Calculated properties

crystal  symmetry  functional  calculated VBM–CBM gap [eV]
CsH$_4$F$_5$  No. 88  HSE  9.6
PbMgO$_3$  No. 161  HSE  2.1
PbAl$_2$O(BO$_3$)$_2$  No. 155  HSE  5.8
AgHgSCl  P21/m  r²SCAN  2.0
RbAgHgTe$_2$  No. 119  DD-r2SCANH with spin-orbit coupling  0.9
TlSO3F  P21/m  rev-vdW-DF2  4.8
Cs$_2$TeI$_4$  No. 123  r2SCAN+rVV10  1.3
HfCu$_2$Si$_2$  No. 139  r²SCAN  0.0
Cs2CrI2Cl2  Cmce  GGA-PBE  1.2
KAu2AsP2  C2/c  r2SCAN+rVV10  1.0
LiMnP  No. 129  r2SCAN+rVV10  0.6
Sr$_4$NiCo$_2$O$_9$  No. 12  r²SCAN  0.0
Re$_3$S$_2$Br$_5$  No. 146  HSE  2.8
NaLiGeF$_6$  No. 150  r2SCANh  8.6
YCo  No. 194  r²SCAN  0.0
MgP2  P21/c  DD-r2SCANH  1.9